DFT results

the gas-phase dissociative electron attachment e⁻ + MoOCl(OH) → MoO(OH) + Cl⁻; ωB97M-V//ωB97X-D3(BJ) (remark: not checked against measurements); 0 K thermochemical threshold energy: 0.76 eV
gas-phase dissociative electron attachment e⁻ + InMe2(NMe2) → InMe(NMe2) + CH3⁻; r²SCAN-D4//ωB97X-D3(BJ) (remark: not checked against measurements); 0 K thermochemical threshold energy: 2.57 eV
gas-phase ion-pair formation e⁻ + RhMe(CO)3 → RhMe(CO)2⁻ + CO⁺ + e⁻; CCSD(T)//ωB97X-D3(BJ) (remark: not checked against measurements); 0 K thermochemical threshold energy: 14.06 eV
reaction Si2Cl6(g) + e⁻ → Si(SiCl3)Cl2⁻(g) + Cl(g); r²SCAN-D4//ωB97X-D3(BJ) (remark: not checked against measurements); 0 K thermochemical threshold energy: 1.57 eV
the gas-phase dissociative electron attachment e⁻ + MoO2Cl2(OH2) → MoOCl2(OH2)⁻ (as loosely held pieces) + O; PBE0-D3(BJ)//ωB97X-D3(BJ) (remark: not checked against measurements); 0 K thermochemical threshold energy: 3.81 eV
the gas-phase dissociative electron attachment e⁻ + Nb(NEt2)2 → Nb(NEt2)⁻ + NEt2; r²SCAN-D4//ωB97X-D3(BJ) (remark: not checked against measurements); 0 K thermochemical threshold energy: 3.13 eV
gas-phase ion-pair formation e⁻ + PGMEA → CH3OCH2CH(CH3)OCO⁺ (as loosely held pieces) + CH3⁻ + e⁻, parent molecule: 1-methoxy-2-propyl acetate; PBE0-D3(BJ)//ωB97X-D3(BJ) (remark: not checked against measurements); 0 K thermochemical threshold energy: 9.97 eV
the gas-phase dissociative ionization e⁻ + Ir(OMe)3 → Ir(OMe)2⁺ + OCH3 + 2 e⁻; r²SCAN-D4//ωB97X-D3(BJ) (remark: not checked against measurements); 0 K thermochemical threshold energy: 10.05 eV
electron-impact ion-pair formation from gas-phase ZrF4(AsH3) giving ZrF3(AsH3)⁺ and F⁻; PBE0-D3(BJ)//ωB97X-D3(BJ) (remark: not checked against measurements); 0 K thermochemical threshold energy: 9.57 eV
appearance of H⁺ from gaseous ScHCl2 under electron impact (co-products: ScCl2 + 2 e⁻); CCSD(T)//ωB97X-D3(BJ) (remark: not checked against measurements); 0 K thermochemical threshold energy: 16.87 eV
gas-phase dissociative electron attachment e⁻ + SiMe3(OCH2CF3) → SiMe3 + OCH2CF3⁻; PBE0-D3(BJ)//ωB97X-D3(BJ) (remark: not checked against measurements); 0 K thermochemical threshold energy: 2.52 eV
the gas-phase ion-pair formation e⁻ + SiEt(NMe2)3 → Si(NMe2)3⁺ + C2H5⁻ + e⁻; PBE0-D3(BJ)//ωB97X-D3(BJ) (remark: not checked against measurements); 0 K thermochemical threshold energy: 8.92 eV
electron-impact ion-pair formation from gas-phase PdO2 giving PdO⁺ and O⁻; B2GP-PLYP-D3(BJ)//ωB97X-D3(BJ) (remark: not checked against measurements; a ground state's spin is unsure); 0 K thermochemical threshold energy: 9.96 eV
gas-phase dissociative electron attachment e⁻ + BMe2(NEtMe) → BMe(NEtMe) + CH3⁻; ωB97M-V//ωB97X-D3(BJ) (remark: not checked against measurements); 0 K thermochemical threshold energy: 4.37 eV
gas-phase dissociative electron attachment e⁻ + AsH2(SMe) → AsH(SMe)⁻ + H; ωB97M-V//ωB97X-D3(BJ) (remark: not checked against measurements); 0 K thermochemical threshold energy: 1.50 eV
gas-phase dissociative electron attachment e⁻ + Fe(CO)3(SMe2) → Fe(CO)3⁻ + Me2S; ωB97M-V//ωB97X-D3(BJ) (remark: not checked against measurements; a ground state's spin is unsure); 0 K thermochemical threshold energy: -0.15 eV
the gas-phase dissociative electron attachment e⁻ + Sn(OAc) → Sn⁻ + OAc; B2GP-PLYP-D3(BJ)//ωB97X-D3(BJ) (remark: not checked against measurements); 0 K thermochemical threshold energy: 2.93 eV
the gas-phase ion-pair formation e⁻ + SbH2Cl → SbHCl⁺ + H⁻ + e⁻; PBE0-D3(BJ)//ωB97X-D3(BJ) (remark: not checked against measurements); 0 K thermochemical threshold energy: 10.53 eV
gas-phase electron–MoSF3 collision process yielding the MoF3⁺ fragment ion, a neutral S atom and 2 free electrons; PBE0-D3(BJ)//ωB97X-D3(BJ) (remark: not checked against measurements); 0 K thermochemical threshold energy: 13.31 eV
the gas-phase ion-pair formation e⁻ + GeH2Cl → GeHCl⁺ + H⁻ + e⁻; PBE0-D3(BJ)//ωB97X-D3(BJ) (remark: not checked against measurements); 0 K thermochemical threshold energy: 10.61 eV
the gas-phase dissociative electron attachment e⁻ + Sn(iPr)(NMe2)3 → Sn(NMe2)3⁻ + iPr; r²SCAN-D4//ωB97X-D3(BJ) (remark: not checked against measurements); 0 K thermochemical threshold energy: -0.25 eV
gas-phase dissociative electron attachment e⁻ + GeMe3(NEt2) → GeMe3 + NEt2⁻; r²SCAN-D4//ωB97X-D3(BJ) (remark: not checked against measurements); 0 K thermochemical threshold energy: 2.27 eV
electron-induced breakup of a free Co(O)H2 molecule into structurally rearranged Co(O)H⁺, a neutral hydrogen atom and 2 outgoing electrons; PBE0-D3(BJ)//ωB97X-D3(BJ) (remark: not checked against measurements; the double hybrid and the other functionals disagree; a species has a lower, rearranged form; the neutral has a lower form); 0 K thermochemical threshold energy: 7.78 eV
gas-phase electron–MoF5Cl collision process yielding the MoF5⁺ fragment ion, a neutral Cl atom and 2 free electrons; PBE0-D3(BJ)//ωB97X-D3(BJ) (remark: not checked against measurements); 0 K thermochemical threshold energy: 12.10 eV
reaction GeH2I(g) + e⁻ → GeHI⁻(g) + H(g); ωB97M-V//ωB97X-D3(BJ) (remark: not checked against measurements); 0 K thermochemical threshold energy: 0.37 eV
the gas-phase dissociative ionization e⁻ + NbMe3 → NbMe2⁺ + CH3 + 2 e⁻; ωB97M-V//ωB97X-D3(BJ) (remark: not checked against measurements); 0 K thermochemical threshold energy: 9.43 eV
gas-phase dissociative ionization e⁻ + SiMe3(SMe) → SiMe3⁺ + SMe + 2 e⁻; PBE0-D3(BJ)//ωB97X-D3(BJ) (remark: not checked against measurements); 0 K thermochemical threshold energy: 9.97 eV
dissociative electron attachment to gas-phase Co(C2H4) giving Co⁻ + C2H4; ωB97M-V//ωB97X-D3(BJ) (remark: not checked against measurements; a ground state's spin is unsure; spin-contaminated); 0 K thermochemical threshold energy: -0.19 eV
appearance of F⁺ from gaseous TiF4(CO) under electron impact (co-products: TiF3(CO) + 2 e⁻); ωB97M-V//ωB97X-D3(BJ) (remark: not checked against measurements); 0 K thermochemical threshold energy: 22.84 eV
the gas-phase dissociative electron attachment e⁻ + MgEt(NH2) → Mg(NH2) + C2H5⁻; PBE0-D3(BJ)//ωB97X-D3(BJ) (remark: not checked against measurements); 0 K thermochemical threshold energy: 2.64 eV
appearance of I⁺ from gaseous GaHI2 under electron impact (co-products: GaHI + 2 e⁻); CCSD(T)//ωB97X-D3(BJ) (remark: not checked against measurements); 0 K thermochemical threshold energy: 13.27 eV
Cl⁻ production by DEA to gas-phase TiCl2(NH3) with TiCl(NH3) as the neutral fragment; B2GP-PLYP-D3(BJ)//ωB97X-D3(BJ) (remark: not checked against measurements; a ground state's spin is unsure); 0 K thermochemical threshold energy: 1.70 eV